DFT (LDA) predicts that NbOI$_{2}$ (space group C2) (-3% [001] uniaxial strain) (remark: doubtful) has a strain energy of 7.335 meV/atom and a longitudinal stress in uniaxial tension (+) or compression (−) of -3.073 GPa. MACE-MPA-0 (machine-learned potential) predicts that BiVO$_{4}$ (space group P4/nbm) ((001) biaxial strain, ε = -1%) has a strain energy of 1.264 meV/atom and an avg. in-plane stress (+ = tension) of -1.555 GPa. PET-OMat-S (machine-learned potential) gives rhombohedral BaTiO3 (space group R3m) (-3% uniaxial strain along [0001]) a strain energy of 8.018 meV/atom and a longitudinal stress in uniaxial tension (+) or compression (−) of -6.562 GPa. DFT-PBE predicts that ordered PbS$_{0.5}$Se$_{0.5}$ (space group P4/mmm) (ε = +2% along [001], all other strain components zero) has a strain energy of 3.803 meV/atom and a longitudinal stress in uniaxial tension (+) or compression (−) of 2.083 GPa. DFT-PBE predicts that rock-salt ScN ((001) biaxial strain, ε = +3.6%) has a strain energy of 34.41 meV/atom and an avg. in-plane stress (+ = tension) of 12.67 GPa. DFT-PBEsol predicts that InSc$_{3}$O$_{6}$ (space group R3) (biaxially strained by +2% in the (0001) plane, cell otherwise fixed) has a strain energy of 13.21 meV/atom and an avg. in-plane stress (+ = tension) of 8.519 GPa. SevenNet-0 (machine-learned potential) gives SrCaRu$_{2}$O$_{6}$ (space group I$\bar{4}$2m) (+1% [100] uniaxial strain) a strain energy of 0.403 meV/atom and a longitudinal stress in uniaxial tension (+) or compression (−) of 1.088 GPa. GFN1-xTB (tight binding) predicts that GaAl$_{3}$P$_{2}$As$_{2}$ (space group Pm) (+1.6% [001] uniaxial strain) has a strain energy of 1.541 meV/atom and a longitudinal stress in uniaxial tension (+) or compression (−) of 1.425 GPa. DFT (LDA) gives a sheet of BiSbSe2Te (+2% biaxial strain in its plane) a strain energy of 6.309 meV/atom and an average in-plane stress (tensile positive) of 1.653 N/m. rev-vdW-DF2 predicts that ordered W$_{0.5}$Mo$_{0.5}$O$_{3}$ (space group Pm) ((001) biaxial strain, ε = +1%) has a strain energy of 2.184 meV/atom and an avg. in-plane stress (+ = tension) of 2.848 GPa. DFT-PBE gives ordered In$_{0.75}$Ga$_{0.25}$N (space group Pm) ((001) biaxial strain, ε = +1%) a strain energy of 2.107 meV/atom and an avg. in-plane stress (+ = tension) of 2.230 GPa. MEAM (force field) gives CoCu$_{3}$ (space group Cmmm) (biaxially strained by +3% in the (001) plane, cell otherwise fixed) a strain energy of 22.23 meV/atom and an avg. in-plane stress (+ = tension) of 9.315 GPa. PBE+D3 predicts that In$_{2}$Ga$_{4}$As$_{5}$Sb (space group P3m1) (+2% [11$\bar{2}$0] uniaxial strain) has a strain energy of 2.505 meV/atom and a longitudinal stress in uniaxial tension (+) or compression (−) of 1.540 GPa. EAM (force field) gives Fe$_{4}$PtNi$_{5}$ (space group P2/m) ((100) biaxial strain, ε = -4.5%) a strain energy of 48.22 meV/atom and an avg. in-plane stress (+ = tension) of -14.72 GPa. PET-MAD-S 1.6 (machine-learned potential) gives Zr$_{4}$CN$_{3}$ (space group Pm$\bar{3}$m) ((001) biaxial strain, ε = -1.2%) a strain energy of 6.111 meV/atom and an avg. in-plane stress (+ = tension) of -6.842 GPa. MEAM (force field) predicts that PtNi5 (space group P2/m) (+2.25% uniaxial strain along [010], other dimensions held) has a strain energy of 6.321 meV/atom and a longitudinal stress in uniaxial tension (+) or compression (−) of 7.347 GPa. PET-MAD-S 1.6 (machine-learned potential) predicts that Ti$_{2}$NbN$_{3}$ (space group Immm) ((100) biaxial strain, ε = -2%) has a strain energy of 12.03 meV/atom and an avg. in-plane stress (+ = tension) of -10.12 GPa. MACE-MPA-0 (machine-learned potential) gives ordered In$_{0.5}$Al$_{1.5}$O$_{3}$ (space group R3) ((0001) biaxial strain, ε = +1.2%) a strain energy of 4.102 meV/atom and an avg. in-plane stress (+ = tension) of 5.468 GPa. PET-OMat-S (machine-learned potential) predicts that zeta′-Au$_{5}$Sn (biaxially strained by +1.5% in the (0001) plane, cell otherwise fixed) has a strain energy of 5.739 meV/atom and an avg. in-plane stress (+ = tension) of 3.111 GPa. MACE-MPA-0 (machine-learned potential) gives K$_{2}$Zn$_{6}$O$_{7}$ (space group P4$_{2}$/mnm) (biaxially strained by -2.4% in the (001) plane, cell otherwise fixed) a strain energy of 9.542 meV/atom and an avg. in-plane stress (+ = tension) of -4.921 GPa. GFN1-xTB (tight binding) gives ordered W$_{0.5}$Mo$_{0.5}$S$_{2}$ (space group P$\bar{6}$m2) (+2% [11$\bar{2}$0] uniaxial strain) (remark: doubtful: it relaxed to a cell whose proportions differ from the given one's by over 8%) a strain energy of 3.375 meV/atom and a longitudinal stress in uniaxial tension (+) or compression (−) of 3.061 GPa. rigid-ion Morse (force field) predicts that MgTiO$_{3}$ (space group C2/m) (biaxially strained by +3% in the (001) plane, cell otherwise fixed) has a strain energy of 18.50 meV/atom and an avg. in-plane stress (+ = tension) of 8.194 GPa. GFN1-xTB (tight binding) predicts that ordered InAs$_{0.5}$P$_{0.5}$ (space group P$\bar{4}$m2) (-2% [001] uniaxial strain) has a strain energy of 1.199 meV/atom and a longitudinal stress in uniaxial tension (+) or compression (−) of -0.698 GPa. DFT-PBE gives Ru$_{5}$Rh (space group P$\bar{3}$m1) ((0001) biaxial strain, ε = -2.4%) a strain energy of 34.33 meV/atom, an avg. in-plane stress (+ = tension) of -17.25 GPa and a mean density of states in a window of roughly ±0.4 eV centred on E$_{F}$ of 0.920 states/eV per atom. GFN1-xTB (tight binding) gives ordered W$_{0.875}$Mo$_{0.125}$ (space group C2/m) ((001) biaxial strain, ε = +1%) a strain energy of 4.889 meV/atom and an avg. in-plane stress (+ = tension) of 4.317 GPa. PET-OMAD-S+D3(BJ) (machine-learned potential) gives CuGaAsBr (space group I212121) (-1.5% uniaxial strain along [100]) a strain energy of 0.568 meV/atom and a longitudinal stress in uniaxial tension (+) or compression (−) of -0.544 GPa. DFT-PBE gives Hf$_{3}$NbO$_{8}$ (space group Pmm2) (-2.25% [001] uniaxial strain) a strain energy of 4.957 meV/atom and a longitudinal stress in uniaxial tension (+) or compression (−) of -6.226 GPa. PET-OMat-S (machine-learned potential) predicts that Ti$_{2}$Nb$_{3}$CrN$_{6}$ (space group P3m1) (-2% [11$\bar{2}$0] uniaxial strain) has a strain energy of 3.241 meV/atom and a longitudinal stress in uniaxial tension (+) or compression (−) of -5.169 GPa. CHGNet 0.3.0 (machine-learned potential) gives Ag$_{2}$PdSn (space group Pm) ((100) biaxial strain, ε = -0.5%) (remark: doubtful: it relaxed to a cell whose proportions differ from the given one's by over 8%) a strain energy of 0.222 meV/atom and an avg. in-plane stress (+ = tension) of -0.363 GPa. DFT-PBEsol predicts that Cu2ZnZrS4 (space group I-42m) (-2.25% uniaxial strain along [001], other dimensions held) has a strain energy of 3.251 meV/atom and a longitudinal stress in uniaxial tension (+) or compression (−) of -2.236 GPa. DFT (LDA) gives HgZnSe2 (space group P3m1) (+1.6% biaxial strain in the (10-10) plane) a strain energy of 3.640 meV/atom and an avg. in-plane stress (+ = tension) of 1.480 GPa. MACE-MPA-0 (machine-learned potential) gives pre-perovskite PbTiO3 (space group I4/m) (-0.75% biaxial strain in the (110) plane) a strain energy of 0.778 meV/atom and an avg. in-plane stress (+ = tension) of -1.081 GPa.